Computed values

We ran DFT (r2SCAN) on L-Mg2NF (at 10 GPa) and found that its minimum optical phonon frequency ω_min at the Γ point (imaginary modes negative) is 120.5 cm-1, its lattice thermal conductivity (κ_xx + κ_yy + κ_zz)/3 at 300 K is 20.69 W m-1 K-1, its κ_L perpendicular to c at 300 K is 23.93 W m-1 K-1, its c-axis κ_lat at 300 K is 14.22 W m-1 K-1 and its mean phonon thermal conductivity κ_ph at 300 K, excluding phonon-isotope scattering is 21.28 W m-1 K-1.

We ran r2SCAN+D3(BJ) on SnZnSe2 [R3m] (at 2 GPa) and found that its minimum optical phonon frequency ω_min at the Γ point (imaginary modes negative) is 39.55 cm-1.